Calculated properties

compound  symmetry  system  theory  remark  result
KRb3Li4Te4  I4mm  -1.5% (001) biaxial strain  HISS  doubtful  hole effective mass m_h* harmonically averaged over directions 0.766 m0
C18H10Cl2N2O4  P21/c  at 6 GPa  r2SCAN+D3(BJ)  -  lattice parameter along the a axis 11.81 Å; b-axis length 3.309 Å; c 16.93 Å; volumetric mass density 2.156 g/cc; mean distance to the closest neighbouring atom 1.198 Å; volumetric change -16.92 %